Computed values

C6H6N2O (space group P21/c)
functional: r2SCAN+rVV10
effective mass of electrons at an angle of 15° to [10−1]: 2.9 m0
electron effective mass along b: 5.4 m0
effective mass of electrons at an angle of 32° to [101]: 5.7 m0

Cs2LuScS4 (space group P-3m1)
functional: r2SCAN+rVV10
mn* parallel to the (001) plane: 0.57 m0
electron effective mass me* along the c direction: 0.91 m0

C10H16N2O7 (space group P1)
functional: r2SCAN+rVV10
electron effective mass along a: 4.4 m0

C18H8B2N4O4 (space group P-1)
functional: r2SCAN+rVV10
effective electron mass along a direction 4° from [010]: 1.5 m0
electron effective mass at 13° from c*: 5.9 m0
effective mass of conduction electrons along a direction inclined 3° to the reciprocal lattice vector a*: 27 m0

C13H15NO (space group P-1)
functional: r2SCAN+rVV10
effective mass of electrons at an angle of 22° to [01−1]: 2.0 m0
effective mass of electrons at an angle of 9° to [1−1−1]: 4.2 m0
effective mass mn* for electrons 14° away from the a axis: 7.4 m0

Rb2ThCl8 (space group C2/m)
functional: r2SCAN+rVV10
effective mass of electrons at an angle of 3° to [101]: 16 m0

Rb4AuI2Br (space group P2/m)
functional: r2SCAN+rVV10
electron effective mass along b: 0.42 m0
effective electron mass at 16° to the c direction: 1.1 m0
effective mass of conduction electrons along a direction inclined 16° to the reciprocal lattice vector a*: 5.0 m0

K2Ba(NO2)4 (space group C2/m)
functional: DFT-r2SCAN
electron effective mass along b: 12 m0